{"compound": "intermetallic Ta₂Nb", "space_group": "Fmmm", "system": "(001)-oriented surface", "method": "RPA, on RPBE's structures", "adsorption energy of CO in the RPA [eV]": -2.59}
{"compound": "LaZnC (lanthanum zinc carbide)", "space_group": "C2/m", "system": "compare: mixture", "method": "RPBE against the same mixture relaxed again", "energy in RPBE above the mixture of its competing phases [meV per atom]": 26}
{"compound": "NdPt₂AlSi (neodymium platinum aluminum silicide)", "space_group": "P4/nmm", "method": "DFT-r2SCAN", "volume [Å³ per atom]": 18.3}
{"compound": "NaInSi2O6", "space_group": "C2/c", "method": "G0W0 with the Bethe-Salpeter equation (from r2SCAN)", "energy of the lowest direct exciton by G0W0 and the Bethe-Salpeter equation [eV]": 6.46, "theoretical binding energy of the exciton that the optical gap counts [eV]": 0.64}
{"compound": "IrB2", "space_group": "Pmmn", "method": "DFT-PBEsol", "volume [Å³ per atom]": 9.4}
{"compound": "Hf3As2", "space_group": "Pnma", "method": "DFT-r2SCAN", "elongation of the equilibrium shape": 1.07, "flatness of the equilibrium shape": 1.013, "share of the equilibrium shape on its main form of face [%]": 27, "mean surface energy of the equilibrium shape [J/m²]": 1.60, "formation energy of a 5 nm particle [eV per atom]": -0.777, "sphericity of the equilibrium shape": 0.95}
{"compound": "zircon (ZrSiO₄)", "method": "r2SCAN (on a learned potential's structures, which DFT didn't relax again where its forces were small, with any size correction from that potential's own relaxations)", "migration barrier for interstitial Cu along the easiest path [eV]": 0.035}
{"compound": "AgCuGa₂O₄ (silver copper gallium oxide)", "space_group": "P6̄m2", "method": "r2SCAN+rVV10", "magnetic moment [μB per atom]": 0.00}
{"compound": "TiV2O4", "space_group": "Cmmm", "method": "DFT-HSE06", "largest atomic moment [μB]": 2.14, "magnetisation [T]": 0.00, "lead of parallel spins over the best other order [meV per magnetic atom]": -229}
{"compound": "Cu₆ZnGe (copper zinc germanide)", "space_group": "Pmm2", "method": "DFT-r2SCAN", "density [g/cm³]": 8.90, "energy above competing phases [meV/atom]": 10, "cohesive energy [eV/atom]": 3.62, "states at Fermi level [per eV per atom]": 0.29}
{"compound": "L10 iron palladium", "system": "(101)-oriented surface", "method": "RPBE", "adsorption energy of OH by RPBE [eV]": -0.30}
{"compound": "Ca2Pt2Al", "space_group": "C2/c", "method": "DFT-r2SCAN", "density [g/cm³]": 7.77, "energy above competing phases [meV/atom]": -55, "cohesive energy [eV/atom]": 4.91, "states at Fermi level [per eV per atom]": 0.33}
{"compound": "intermetallic ReRu₃", "space_group": "P6₃/mmc", "system": "(0001)-oriented surface", "method": "DFT-r2SCAN", "surface energy [J/m²]": 2.92}
{"compound": "Cd₄ZnSe₅ (cadmium zinc selenide)", "space_group": "I4̄", "system": "neutral vacancy on the Se sublattice (V_Se), Se-rich", "method": "DFT-HSE06", "formation energy [eV]": 3.06}
{"compound": "P₂SY₃", "space_group": "Immm", "method": "DFT-r2SCAN", "density [g/cm³]": 4.47, "energy above competing phases [meV/atom]": -6, "cohesive energy [eV/atom]": 5.76, "states at Fermi level [per eV per atom]": 0.24}
{"compound": "CaHfN₂ (calcium hafnium nitride)", "space_group": "R3̄m", "method": "DD-r2SCANH with spin-orbit coupling", "excess of the least direct gap over the band gap by DD-r2SCANH [eV]": 0.79}
{"compound": "Ag₂GeSe₄Sr", "space_group": "I222", "method": "DFT-r2SCAN", "volume [Å³ per atom]": 25.8}
{"compound": "intermetallic TaW₇", "space_group": "P4/mmm", "system": "N interstitial (Nᵢ)", "method": "BEEF-vdW", "binding energy of one added N atom [eV]": -0.45, "volume that one added N atom takes up [Å³]": 6.5, "change of the cell's net moment with one N atom added [μB]": 0.00}
{"compound": "CdInPS", "space_group": "Pmn2₁", "method": "DFT-HSE06", "theoretical band gap [eV]": 1.57}
{"compound": "Sc₂Ta₂C₃ (scandium tantalum carbide)", "space_group": "C2/m", "method": "DFT-r2SCAN", "formation energy [eV per atom]": -0.73}
{"compound": "O3-Na₃Ni₂O₆Sb", "method": "DFT-HSE06", "theoretical least direct gap [eV]": 4.19}
{"compound": "Fe3Ni2", "space_group": "I4/mmm", "system": "(101) surface", "method": "DFT-r2SCAN", "work function [eV]": 4.17}
{"compound": "HgCd₃S₄ (mercury cadmium sulfide)", "space_group": "P4̄3m", "system": "Ni interstitial (Niᵢ)", "method": "r2SCAN+rVV10, against HSE06's band edges", "defect's donor level, below the conduction-band bottom [eV]": 0.28, "defect's deepest level, from the nearer band edge [eV]": 0.78}
{"compound": "Ge₃P₄", "space_group": "P4̄3m", "method": "r2SCAN+rVV10", "volume [Å³ per atom]": 20.1}
{"compound": "Ag2Au2In", "space_group": "C2/c", "system": "(010) surface", "method": "DFT-r2SCAN", "work function [eV]": 4.53}
{"compound": "intermetallic Sr₂Ag₂Al", "space_group": "Fdd2", "system": "(100)-oriented surface", "method": "DFT-r2SCAN", "work function [eV]": 2.86}
{"compound": "intermetallic Y₃Pd₄Ga₇", "space_group": "C2/m", "system": "(001)-oriented surface", "method": "r2SCAN+rVV10", "surface energy [J/m²]": 1.38}
{"compound": "Sc₃AlO (scandium aluminum oxide)", "space_group": "Pm3̄m", "system": "(111)-oriented surface", "method": "DFT-r2SCAN", "surface energy [J/m²]": 1.44}
{"compound": "Th₂AlC₂ (thorium aluminum carbide)", "space_group": "I4/mmm", "method": "r2SCAN+rVV10", "bulk modulus [GPa]": 126}
{"compound": "Ba2P2S6", "space_group": "P21/c", "system": "anion: S", "method": "r2SCAN+rVV10", "energy of hydrolysis to H2S [eV per H₂O]": -0.47}
{"compound": "BaTa₆O₁₆ (barium tantalum oxide)", "space_group": "Cm", "method": "DFT-r2SCAN", "volume [Å³ per atom]": 13.1}
{"compound": "Ta₃S₄ (tantalum sulfide)", "space_group": "P6₃/m", "method": "DFT-r2SCAN", "share of the equilibrium shape on {0001} [%]": 0.0}